Calculated properties

DFT (r2SCAN) predicts that Ir2W3N (space group P4132) has a L* value of 82, a color coordinate a* of 0.00, a CIELAB yellow-blue coordinate b* of 0.00 and a C*ab of 0.00.
r²SCAN+U gives V3F10 (space group Pmma) a ⟨q_Bader⟩(V) of 2.27 e and a ⟨q_Bader⟩(F) of -0.68 e.
hybrid DFT (HSE06) gives RhK2H2F8 (space group P21/c) a computed Eg^dir of 2.57 eV.
r²SCAN + SOC gives C15H12F2O2 (space group P-1) a magnitude of the valence-band spin splitting of 0.00 meV, a valence-band spin-splitting strength αv of 0.00 eV Å, a spin-splitting energy ΔE (CB) of 0.00 meV and a spin-splitting coefficient αCB of 0.00 eV Å.
r²SCAN+U shifted to the HSE06 gap gives spinel cobalt orthogermanate a photon energy at which the direct absorption coefficient reaches 10 μm⁻¹ of 4.59 eV, an α_dir(589 nm) of 0.00 per μm and an ideal solar cell efficiency for a 0.5 μm thick absorber with direct absorption only of 0.1 %.
DFT (r2SCAN) gives Ni2Pt3Ag (space group P4/mmm) a D(EF) with spin-orbit interaction of 0.82 per eV per atom.
r²SCAN+rVV10 gives NbSr3As3O (space group Pnma) a ratio of bulk modulus to shear modulus of 2.12, a speed of sound (longitudinal) of 4.22 km s⁻¹, a transverse speed of sound of 2.27 km s⁻¹, an average speed of sound of 2.54 km s⁻¹, a characteristic Debye temperature Θ of 250 K and a theoretical minimum κL of 0.53 W/(m K).
DFT (r2SCAN) predicts that W2CuTmO8 (space group P2/c) has a me* along b of 2.3 m_0, an effective mass of electrons at an angle of 2° to [10−1] of 2.7 m_0 and an effective mass of conduction electrons along a direction inclined 21° to the reciprocal lattice vector a* of 7.6 m_0.
r²SCAN+rVV10 gives SnAg2BaSe2S2 (space group C2) a me* along b of 0.21 m_0, an electron effective mass me* along the c direction of 0.30 m_0 and an effective mass of electrons normal to the (100) plane of 0.46 m_0.
DFT (r2SCAN) gives Cs2ZnO2 (space group P21/c) an energy separation ΔE to the next valence band of 0.00 eV.
DFT (r2SCAN) predicts that the 99Ru Mössbauer spectrum of Pt5RuTi2 (space group Pbam) has a δIS (Ru, rel. to Ru metal) of -0.24 mm/s, a ruthenium nuclear quadrupole coupling e²Qq of -0.26 mm/s, a main component Vzz of the EFG tensor at Ru of -3.35 ×10²¹ V/m² and a Ru-site field-gradient asymmetry parameter of 0.10.
hybrid DFT (HSE06) predicts that K5PaSe5 (space group C2/m) has a computed E_gap of 2.67 eV.
DFT (r2SCAN) predicts that Gd3NiAlS7 (space group P63) has a per-atom electron population of the occupied S(3p) states of 4.7 and a band center ε_3p − E_VBM of occupied S states of -2.44 eV.
hybrid DFT (HSE06) predicts that Cu2CaO3 (space group Cmmm) has a computed E_gap of 3.01 eV.
DFT (r2SCAN) gives rubidium polyphosphate (RbPO3) (space group Pnma) a ρ_calc of 3.09 g cm⁻³.
DFT (r2SCAN) gives AlPtSr (space group Pnma) an Al quadrupolar coupling constant CQ (absolute value) of 5.25 MHz and a maximum aluminum nuclear quadrupole resonance (NQR) frequency of 1.48 MHz.